r2SCAN run on Sr2AgHgBi2 (P3m1) finished: a = 4.917 Å, unit cell dimension c = 18.19 Å, density = 7.861 g/cm³, average nearest-neighbor distance = 3.097 Å, shortest Ag–X distance (X in the first shell) = 2.840 Å, longest Ag bond length in the first coordination shell = 2.844 Å
rMS-RPBEl run on MnFe4Pt3Co4 (Pmmm) finished: calculated E_gap = 0.00 eV
PBEsol run on VAl4 (Im-3m) finished: net spin moment = 0.20 μB/atom
M06-SX run on In (Fm-3m) finished: electronic DOS in a window of about ±0.2 eV centered on the Fermi energy = 0.329 states/eV per atom, mean Fermi speed = 19.72 10⁵ m/s